DFT results

## W<sub>3</sub>Mo (P2/m, no. 10), -0.8% (100) biaxial strain
PET-OMAD-S (machine-learned potential) results
strain-induced change in total energy: 2.809 meV atom⁻¹
mean biaxial stress (tension positive): -3.601 GPa

## corundum-type gallia, -1% [0001] uniaxial strain
LDA results
directionally averaged hole effective mass (harmonic mean): 1.385 m_0

## TaSbO5 (P2/m), +2.4% biaxial strain in the (001) plane
r2SCAN results
remark: doubtful: it includes the strain energy of another functional's geometry
strain-induced change in total energy: 32.46 meV atom⁻¹

## Ca<sub>4</sub>As<sub>2</sub>S (P3m1, no. 156)
PBEsol results
remark: doubtful
density of states within about 0.2 eV of the Fermi energy: 0.544 states/eV per atom

## Al<sub>2</sub>Bi<sub>2</sub>Te<sub>3</sub> (R-3m, no. 166)
PBE+D3(BJ) results
heat of formation: -0.23 eV atom⁻¹

## Al<sub>3</sub>PAs<sub>2</sub> (Imm2, no. 44), constrained to the Ga<sub>3</sub>PAs<sub>2</sub> lattice
HSE06 results
theoretical electronic band gap: 2.09 eV

## germanium monoselenide, 2D form
HSE06 results
CBM depth below vacuum: 3.14 eV

## InAlPAs (R3m), +2% biaxial strain in the (0001) plane
GLLB-SC results
theoretical minimum vertical band gap: 1.684 eV

## GeSi<sub>3</sub>O<sub>8</sub> (Cmmm, no. 65), +1.5% (001) biaxial strain
rigid-ion Morse (force field) results
average volume per atom: 8.8 Å³/atom

## Sc<sub>4</sub>InN<sub>5</sub> (C2/m, no. 12), +1.6% (001) biaxial strain
PBE results
remark: doubtful
strain-induced change in total energy: 6.815 meV atom⁻¹

## PbMgSe<sub>2</sub> (Cm, no. 8)
LDA results
remark: doubtful: the gap is so narrow that the bands may be inverted
average electron effective mass: 0.38 m_0

## V<sub>3</sub>Mn<sub>3</sub>Sn<sub>2</sub> (Amm2, no. 38), +1.6% (001) biaxial strain
PBEsol results
lattice constant a: 4.424 Å
length of lattice vector b: 5.618 Å
cell length c: 9.266 Å
calculated density: 8.005 g/cm^3
mean nearest-neighbour (NN) spacing: 2.405 Å
d<sub>min</sub>(Mn–first shell): 2.291 Å

## TaNbCN (P3m1, no. 156), +1.2% (11-20) biaxial strain
PET-OMat-S (machine-learned potential) results
strain-induced change in total energy: 2.694 meV atom⁻¹
mean biaxial stress (tension positive): 2.900 GPa

## PbCaHf2O6 (P4/mmm)
PBEsol results
heat of formation: -2.89 eV atom⁻¹

## Y<sub>2</sub>InGaO<sub>6</sub> (P-6m2, no. 187)
PBE results
average electron effective mass: 0.37 m_0

## magnesium germanium nitride (R3m, no. 160), +1% (0001) biaxial strain
LAK results
average volume per atom: 12.3 Å³/atom

## FeCo2Ni (C2/m)
PET-OMat-S (machine-learned potential) results
bulk modulus: 175 GPa

## spinel CoNi2O4 (Fd-3m)
PBE+U results
average volume per atom: 10.1 Å³/atom

## hafnium titanate (I-4m2, no. 119), +3% [001] uniaxial strain
PBEsol results
⟨ε<sub>∞</sub>⟩: 5.386
static refractive index n(0) averaged over directions: 2.321
birefringence (n<sub>e</sub> − n<sub>o</sub>): -0.142
experimental value: HfTiO4 (orthorhombic, Pbcn): refractive index 2.08 (film, at 550 nm, as deposited, XPS Hf:Ti 0.48:0.52)

## MgCdZnS<sub>3</sub> (P3m1, no. 156), +2.4% (0001) biaxial strain
PBE results
lattice constant a: 4.114 Å
cell length c: 19.45 Å
calculated density: 3.474 g/cm^3
mean nearest-neighbour (NN) spacing: 2.444 Å
d<sub>min</sub>(Zn–first shell): 2.355 Å
maximum distance from Zn to its first-shell neighbors: 2.473 Å

## VWO<sub>5</sub> (Pmn2<sub>1</sub>, no. 31), FM ordering
PBE results
magnetic moment: 0.14 μ_B/atom

## Pb<sub>2</sub>TiSnO<sub>6</sub> (P4/mmm, no. 123)
SevenNet-l3i5 (machine-learned potential) results
average volume per atom: 13.3 Å³/atom

## Ba<sub>2</sub>TiSnO<sub>6</sub> (P4/mmm, no. 123), +3% (001) biaxial strain
PBE results
remark: doubtful
strain-induced change in total energy: 19.76 meV atom⁻¹

## RuFe2Ni (P4/mmm), +3% uniaxial strain along [001]
PBEsol results
lattice constant a: 2.949 Å
cell length c: 5.353 Å
calculated density: 9.683 g/cm^3
mean nearest-neighbour (NN) spacing: 2.454 Å
d<sub>min</sub>(Ru–first shell): 2.529 Å
maximum distance from Ru to its first-shell neighbors: 2.676 Å

## NaZn<sub>2</sub>BO<sub>3</sub>F<sub>2</sub> (R32, no. 155), pressure: 5 GPa
HSE06@PBE results
theoretical minimum vertical band gap: 5.560 eV

## Ir<sub>2</sub>Sb (Fm-3m, no. 225)
PBE results
remark: without LO-TO splitting
top zone-centre optical mode: 228 1/cm

## cubic Laves phase SrPd<sub>2</sub> (Fd-3m, no. 227)
PW91+SOC results
density of states within about 0.2 eV of the Fermi energy: 0.451 states/eV per atom

## Ti<sub>3</sub>VO<sub>8</sub> (P-4m2, no. 115), -1.5% [001] uniaxial strain
LDA results
remark: doubtful: the average over energy may be far from the value at the Fermi level itself, and can even change the other way
density of states within about 0.4 eV of the Fermi energy: 0.247 states/eV per atom
spin polarization near E<sub>F</sub>: 81.22 %

## Ti<sub>2</sub>PdNiSi<sub>4</sub> (Pm, no. 6)
PET-OMat-S (machine-learned potential) results
lowest optical phonon frequency at Γ (imaginary shown as negative): 87.49 1/cm

## Ga<sub>3</sub>NPAs (Cm, no. 8)
PET-MAD-S 1.6 (machine-learned potential) results
lowest optical phonon frequency at Γ (imaginary shown as negative): 78.06 1/cm

## TiSn<sub>2</sub>S<sub>6</sub>, 2D form, both in-plane lattice constants changed by +1.5%
PET-OMAD-S (machine-learned potential) results
strain-induced change in total energy: 4.200 meV atom⁻¹
mean in-plane stress (σ<sub>xx</sub> + σ<sub>yy</sub>)/2 (negative in compression): 1.177 N/m

## Pr<sub>2</sub>Co<sub>2</sub>Pt<sub>6</sub>As (Amm2, no. 38)
PBE results
remark: 4f levels left out
theoretical gap between occupied and unoccupied bands at the sampled k-points (may overestimate the band gap, reported as 0 below 0.1 eV): 0.00 eV